Calculated properties

Formula  Space group  Method  Formation energy per atom [eV per atom]
hexagonal ReOs3Ir3H6  P63/m  DFT-r2SCAN  0.44
hexagonal KNbS2  P63/mmc  DFT-r2SCAN  -1.40
monoclinic Ni4GeSi  P21/m  DFT-r2SCAN  -0.39
orthorhombic Nb5MoC6  Cmcm  DFT-r2SCAN  -0.53
VMoC  P31m  DFT-r2SCAN  -0.38
tetragonal Pt5AlSi  P4/mmm  DFT-r2SCAN  -0.74
orthorhombic ReOs3Ir3  Pbcm  DFT-r2SCAN  -0.10
orthorhombic BaScON  Pmmn  r²SCAN+rVV10  -2.47